Calculated properties

compound	space group	system	method	remark	result	expt.
Pt3Zn3Sb2	Pmm2	-	PET-OMat-S (machine-learned potential)	-	mean atomic volume 17.7 Å^3/atom	-
SiGe	Pmma	+2.4% biaxial strain in the (100) plane	GFN1-xTB (tight binding)	-	lowest Γ-point phonon frequency excluding acoustic modes (imaginary reported as negative) 88.37 cm-1	-
ZrNb	P2₁/m	-	vdW-DF	-	electronic density of states near the Fermi level (within about 0.2 eV) 1.563 states/eV per atom; average band velocity magnitude at E_F 2.900 10⁵ m/s	-
Pb₄SnSe₄Te	R3m	-2.25% biaxial strain in the (0001) plane, other dimensions held	GFN1-xTB (tight binding)	-	energy relative to the unstrained structure 17.59 meV per atom; average in-plane stress (σ_xx + σ_yy)/2 (tensile > 0) -4.944 GPa	-
Ga₃Te₄	Fd3̄m	-	r2SCAN+D4	-	electronic density of states near the Fermi level (within about 0.4 eV) 0.282 states/eV per atom	-
HfZrO4	I41/a	-	SevenNet-0+D3(BJ) (machine-learned potential)	-	E_form -3.51 eV atom⁻¹	-
CdMnSe₂	P3m1	-	PET-OMat-S (machine-learned potential)	not the ground state	mean atomic volume 27.8 Å^3/atom	-
Mg₅ZnO₆	P31m	at 5 GPa	HSE06@PBE	-	calculated min. direct gap 4.827 eV	-
In₄N₂PSb	Cm	+1% biaxial strain in the (001) plane	LDA	-	mean atomic volume 21.8 Å^3/atom	-
Cs4HfZrI12	R-3m	-	PBEsol	doubtful	directional harmonic mean hole mass ⟨1/m_h*⟩⁻¹ 0.794 mₑ	-
L12 ScPd₃	-	-	r2SCAN	-	electronic density of states near the Fermi level (within about 0.2 eV) 0.644 states/eV per atom; average band velocity magnitude at E_F 3.846 10⁵ m/s; Hill-averaged shear modulus G_H 65.17 GPa; isotropic Young's modulus in the Voigt–Reuss–Hill (VRH) scheme 172.2 GPa; second-order elastic constant C11 215.7 GPa; second-order elastic constant C12 133.5 GPa	-
cubic BaZrO₃	Pm3̄m	+0.8% uniaxial strain along [111]	PW91	-	calculated band gap 3.14 eV	unstrained BaZrO3 (cubic perovskite, Pm-3m): band gap = 5.3 eV
AgIn	P3m1	+2.4% biaxial strain in the (0001) plane	r2SCAN	doubtful: the k-mesh, or the interpolation on it, may be too coarse	electronic density of states near the Fermi level (within about 0.2 eV) 0.330 states/eV per atom	-
CsLuHf₂O₆	Pmm2	-	HSE06@PBE	-	calculated min. direct gap 5.909 eV	-
TaMo₃S₅Se₃	Pm	-1.5% uniaxial strain along [001]	GFN1-xTB (tight binding)	-	electronic density of states near the Fermi level (within about 0.4 eV) 0.287 states/eV per atom; energy relative to the unstrained structure 1.279 meV per atom; σ_uniaxial (tensile > 0) -1.549 GPa	-
HfTe₂I₂	-	ultrathin sheet	PBEsol	-	calculated min. direct gap 1.088 eV	-